DFT results

At the LAK on r²SCAN geometries level, an O atom (bonded to 4 In at 2.13 to 2.28 Å) in amorphous In-Ga oxide (In:Ga = 2:1) (defect-free, quenched sample 1) (remark: such values missed their lab check; a learned potential made the glass) shows a ¹⁷O quadrupole coupling C_Q (eQV_zz/h) of -2.65 MHz.
At the ωB97M-V//r²SCAN+rVV10 level, MoCl5 on the dehydroxylated, siloxane-bridged α-quartz SiO2(0001) surface (coverage 0.70 per nm², intact) (remark: not checked against measurements) shows an adsorbate binding energy Eb (more negative = stronger binding) of -0.53 eV.